Simulation summary

## free-standing GeO$_{2}$(101) thin film (rutile, P42/mnm, 7 cation layers), no adsorbates
r2SCAN+rVV10 results
remark: this method missed its lab check
expansion (+) or contraction (−) of the 1–2 cation layer spacing relative to bulk (numbering starts at the outermost layer, both faces averaged): 0.0 %
expansion (+) or contraction (−) of the 2–3 cation layer spacing relative to bulk (numbering starts at the outermost layer, both faces averaged): 0.4 %
expansion (+) or contraction (−) of the 3–4 cation layer spacing relative to bulk (numbering starts at the outermost layer, both faces averaged): -0.1 %

## gas-phase ion-pair formation e⁻ + Ti(NH2)3(NMe2) → Ti(NH2)3⁺ + NMe2⁻ + e⁻
B2GP-PLYP-D3(BJ)//ωB97X-D3(BJ) results
remark: not checked against measurements
thermochemical threshold at 0 K: 9.18 eV